Computed values

r²SCAN with half a core hole gives an O atom (neighbours Ga at 1.84 Å (which has 4 O), Zn at 2.00 Å (4 O), Zn at 2.10 Å (5 O), Zn at 2.22 Å (5 O)) in amorphous InGaZnO4 (defect-free, quenched sample 5, 1 eV broadening, energy scale calibrated to ZnO's measured peak) (remark: such values missed their lab check; a learned potential made the glass) an onset of the O K-edge absorption (where the cross-section reaches 0.25 Mb) of 532.38 eV, a centroid of the O K-edge absorption (over 528 to 548 eV) of 538.84 eV, a peak energy of the O K-edge absorption (1st of 4 peaks) of 535.2 eV, a peak energy of the O K-edge absorption (2nd of 4 peaks) of 538.4 eV, a peak energy of the O K-edge absorption (3rd of 4 peaks) of 541.7 eV and a peak energy of the O K-edge absorption (4th of 4 peaks) of 545.7 eV.